DFT results

Calculations on NaAg2TlCl6 (R3) with WC yield a lowest ω_opt(Γ) (< 0 if imaginary) of 38.63 cm-1.
Calculations on monoclinic Ca2ZnO2Br2 (C2/m) with GGA-PBEsol yield a lowest ω_opt(Γ) (< 0 if imaginary) of 61.96 cm-1, an orientationally averaged electronic relative permittivity εr,∞ of 4.098 and a directionally averaged long-wavelength refractive index of 2.024.
With HSE12s, we obtain for tetragonal BaMg2In2 (I4/mmm) (same cell size and shape as BaMg2Au2) a lowest ω_opt(Γ) (< 0 if imaginary) of 88.46 cm-1.
Calculations on tetragonal Hg2SiGeP4 (I-4) with PET-OMat-S (machine-learned potential) yield a lowest ω_opt(Γ) (< 0 if imaginary) of 42.68 cm-1.